When Ir/1T-HfSe₂ monolayer with one upper-face Se monovacancy (one Ir atom, no substrate) is calculated with rev-vdW-DF2 on r²SCAN+rVV10 geometries (remark: the same calculation in r2SCAN+rVV10 missed its lab check), the depth of the deepest binding site below the free-atom energy (positive if bound) is 7.49 eV and the ΔE at the most stable site, relative to an adatom on the defect-free sheet is -2.11 eV. When MoF6 adsorbed on β-Si3N4(0001) with 6.0 NH2 and 6.0 NH per nm² (coverage 0.67 per nm², intact) is calculated with r²SCAN+rVV10 (remark: the gap nearly closes, so it's sensitive to the cell and method; at best metastable, as a reacted form is lower in r2SCAN+rVV10), the net Bader charge of the adsorbate is -0.37 e and the adsorption-induced change in vacuum level, ΔE_vac is 1.15 eV. We ran r2SCAN on a Zn atom (neighbours O at 1.94, 2.05, 2.09, 2.16 and 2.20 Å; nearest metal Zn at 2.75 Å) in amorphous In-Ga-Zn oxide (In:Ga:Zn = 1:3:6) (defect-free, quenched sample 2) (remark: not checked against measurements; a learned potential made the glass) and found that its initial-state Zn 1s core-level binding energy shift relative to the Zn average in the defect-free film is -0.09 eV. When a Zn atom (bonded to 3 O at 1.80 to 2.14 Å) in low-density amorphous structure of InGaZnO₄ at 4.75 grams per cubic centimetre (quenched, defect-free, sample ID 7) is calculated with r2SCAN (remark: such values missed their lab check; a learned potential made the glass), the QCC C_Q for Zn-67 is -51.5 MHz and the EFG asymmetry parameter η is 0.66. When Cr on Ga's site in wurtzite GaN (space group P63mc) (charge +1, 2 unpaired electrons, no free-carrier scattering, 1e20 defects/cm³) is calculated with r²SCAN + T-matrix and Boltzmann transport (remark: this method missed its lab check on dopants that give free carriers; leaves out scattering by the defect's spin or reorientation; the change in the bonds probably reaches beyond the atoms calculated), the average inverse relaxation time for phonon-defect scattering at 1 THz (mass term only) is 0.0029 ns⁻¹, the average inverse relaxation time for phonon-defect scattering at 1.5 THz (mass term only) is 0.015 ns⁻¹, the average inverse relaxation time for phonon-defect scattering at 2 THz (mass term only) is 0.049 ns⁻¹, the average inverse relaxation time for phonon-defect scattering at 3 THz (mass term only) is 0.28 ns⁻¹, the average inverse relaxation time for phonon-defect scattering at 4 THz (mass term only) is 1.3 ns⁻¹ and the average inverse relaxation time for phonon-defect scattering at 6 THz (mass term only) is 9.9 ns⁻¹. We ran transition-state theory on r²SCAN+rVV10 on the reaction Hf(NMe2)4 → Hf(NMe2)3* + NMe2* (Hf(NMe2)4 = tetrakis(dimethylamido)hafnium) at a full inhibitor layer of chlorotrimethylsilane (bound by SiMe3Cl → SiC3H9* + Cl*; 2.0 per nm²) on bare tungsten(110) (10 Pa gas pressure, 1.48 nm² cell) (remark: not checked against measurements; a product has no bond to the surface, and might desorb; from a constrained structure, not a true saddle; the inhibitors move aside, over an unknown barrier; the product can fall back, so it assumes a further step that takes 1 s; with estimated vibrations) and found that its common logarithm of the net per-site reaction rate in s⁻¹ at 150 °C, competition from other reactions ignored is -6.1, its common logarithm of the net per-site reaction rate in s⁻¹ at 250 °C, competition from other reactions ignored is -8.6 and its common logarithm of the net per-site reaction rate in s⁻¹ at 350 °C, competition from other reactions ignored is -10.3. When an interstitial Ni atom in ordered In₀.₁₂₅Al₀.₈₇₅N (space group Cm) (ordered alloy) is calculated with HSE06 (remark: a lower state may be missing; this method missed its lab check), the upper limit of the stable charge-state range is 2 e and the minimum stable charge q_min is 0.00 e. We ran rev-vdW-DF2//r²SCAN+rVV10 on the etch step (*O)2SiF2 + HCl(g) → (*O)SiClF2 + *OH (HCl breaking the Si-O back bond; once the site has reacted with 1 HF) on amorphous SiO₂ surface bearing 4.1 OH per square nanometre (initial Si site coordination: 2 F at 1.57/1.58 Å + 2 O at 1.59/1.61 Å, A_cell = 1.45 nm²) (remark: r2SCAN+rVV10 missed its lab check on barriers; one patch of a glass that a learned potential made; one site of one small amorphous model; the surface is metastable, as it has a lower form) and found that its activation energy from the adsorbed state is 1.32 eV, its saddle-point energy relative to the separated reactants is 0.93 eV and its reverse reaction barrier is 0.96 eV. When the gas-phase dissociative electron attachment e⁻ + AlMe2(NH2) → AlMe(NH2)⁻ + CH3 is calculated with B2GP-PLYP-D3(BJ)//ωB97X-D3(BJ) (remark: not checked against measurements), the minimum energy thermochemically required for the reaction at 0 K is 2.65 eV. We ran ωB97M-V//ωB97X-D3(BJ) on the gas-phase dissociation YH(NHMe)2⁺ → Y(NHMe)2 + H⁺ (remark: not checked against measurements) and found that its 0 K dissociation energy is 8.93 eV. We ran r²SCAN with semicore states on an O atom (bonded to 1 In, 1 Ga and 2 Zn at 1.85 to 2.19 Å) in amorphous multicomponent oxide with In, Ga and Zn cations in a mole ratio of 2:2:1 (quenched, defect-free, sample ID 8) (remark: such values missed their lab check; a learned potential made the glass) and found that its ¹⁷O quadrupole coupling C_Q (eQV_zz/h) is 3.01 MHz. When YCo2B2 (space group I4/mmm) (r2SCAN structure) is calculated with r²SCAN + Boltzmann transport with a constant mean free path (remark: not checked against measurements), the [ρ(B) − ρ(0)]/ρ(0) (orbital, B ⊥ J, mean of three axes, Bλ = 100 T nm) is 0.34 %, the [ρ(B) − ρ(0)]/ρ(0) (orbital, B ⊥ J, mean of three axes, Bλ = 1000 T nm) is 13 %, the orbital Δρ/ρ (B ∥ I, three-axis average, Bℓ = 100 T nm) is 0.10 % and the orbital Δρ/ρ (B ∥ I, three-axis average, Bℓ = 1000 T nm) is 2.7 %. When a C atom (in C5H3F6O2; bonded to 2 C and O) of reacted hexafluoroacetylacetone (enol) (turned into C5H3F6O2 (with H from the slab, on Si)) on H–Si(100)(2×1) with one Si–H bond per dimer atom (coverage 0.85 × 10¹⁴ cm⁻²) is calculated with PBEsol ΔSCF on r²SCAN+rVV10 geometries (remark: its lab check passed, but had no case like this; other products may be lower), the C 1s binding energy (referenced to the vacuum level of the adsorbate-free surface, calibrated to one measured line) is 291.57 eV. When ruthenium (Ru) (space group P6₃/mmc) (pure shear stress on the (101̄0) plane in the [0001] direction) is calculated with r2SCAN, the shear component of the Cauchy stress at an imposed shear strain of 1.4% is 2.78 GPa, the shear component of the Cauchy stress at an imposed shear strain of 3.5% is 6.87 GPa, the shear component of the Cauchy stress at an imposed shear strain of 7% is 13.1 GPa, the shear component of the Cauchy stress at an imposed shear strain of 10.5% is 17.4 GPa, the shear component of the Cauchy stress at an imposed shear strain of 12.2% is 18.6 GPa and the shear component of the Cauchy stress at an imposed shear strain of 14% is 19.1 GPa. We ran CCSD(T)//ωB97X-D3(BJ) on gaseous SiBr3I (name: tribromoiodosilane) (remark: not checked against measurements) and found that its vertical electron affinity EA_v is 0.22 eV, its adiabatic electron affinity Eea is 1.39 eV and its vertical detachment energy of the anion is 2.70 eV. We ran r²SCAN+rVV10 on the reaction O-H* + MoOCl4 → O-MoOCl3* + HCl (first ligand exchange) on monoclinic HfO₂(1̄11) ALD starting surface with 2.3 terminal hydroxyls and 2.3 bridging hydroxyls (OH) per nm² (1.31 nm² surface cell) and found that its TS distance between the H and Cl atoms that become bonded is 1.64 Å, its TS distance between the Mo and O atoms that become bonded is 1.89 Å, its d(O–H) at the TS (bond cleaved) is 1.11 Å, its d(Mo–Cl) at the TS (bond cleaved) is 2.99 Å and its lower bound on ν_imag at the transition state is 325 cm⁻¹.